formula & space group & system & method & remark & result & measured \\
\hline
BeZn₄Te₅ & R3m & Bi_Zn (site 3 of 4), 1 of 16 replaced & HSE06 & - & theoretical E_LUMO − E_HOMO 0.050 eV; largest local magnetic moment (spin contribution) 0.342 Bohr magnetons & - \\
InSn₅ & Cmmm & (010) surface plane, 14.4 Å thick film & HSE06 & - & theoretical E_gap 0.0 eV & - \\
Rh3NiGa2 & P4/mmm & Pb substituting for Ga, 1 in 8 & HSE06 & doubtful: the cell isn't fully relaxed & D(E) averaged from about 0.4 eV below to about 0.4 eV above EF 0.264 states/eV per atom; near-EF spin polarization -33.33 %; net spin magnetic moment per cell 6.67 Bohr magnetons; largest local magnetic moment (spin contribution) 1.345 Bohr magnetons & - \\
LaBr₂ & - & S_Br in a sheet, 1 of 24 replaced & WC & doubtful: it includes the strain energy of another functional's geometry & ΔE_sub 0.0 eV & - \\
La₃AuGa₃Ge₂ & P6̄2m & (101̄0) surface plane, 12.6 Å thick film & r²SCAN+D3(BJ)-ATM+SOC & - & theoretical E_gap 0.0 eV & - \\
Ag₂GeSbS₄ & Pmn2₁ & N_S (site 2 of 3), 1 of 16 replaced & r²SCAN+SOC & doubtful: it includes the strain energy of another functional's geometry & ΔE_sub 1.2 eV & - \\
Zr6CO2 & P-31m & (10-10) surface, 9.7 Å film & r²SCAN & - & work function 3.1 eV & - \\
CaHfO3 & R-3 & (11-20) surface, 8.3 Å film & AM05 & - & ionization energy 5.8 eV & - \\
corundum-type V2O3 & R-3c & (10-11) surface, 7.9 Å film & vdW-DF-cx & doubtful & magnetization M 0.4 μB per atom & - \\
Ti₆RhCu & I4/mmm & (100) surface plane, 6.4 Å thick film & r²SCAN & - & surface energy σ 2.0 J/m^2 & - \\
Sc2C3N6 & C2/m & - & r²SCAN & - & B0 126 GPa & - \\
Sc₂VC₂ & C2/c & (010) surface plane, 9.7 Å thick film & HSE06 & doubtful: it includes the strain energy of another functional's geometry & surface energy σ 2.3 J/m^2 & - \\
GdScGe & I4/mmm & (100) surface, 6.3 Å film & PBEsol & - & surface energy σ 1.4 J/m^2 & - \\
ScRh₃C & Pm3̄m & Bᵢ[0], supercell size: 35 atoms, reference: pure elements & PBEsol & - & E_f 1.8 eV & - \\
Cd3PbS4 & Pm-3m & - & r²SCAN & - & D(E) averaged from about 0.4 eV below to about 0.4 eV above EF 0.104 states/eV per atom & - \\
AuSn & Pnma & (100) surface plane, 17.3 Å thick film & HISS & - & theoretical E_gap 0.0 eV & bulk AuSn (B8_1, P63/mmc): band gap 0 eV (a metal, no gap) \\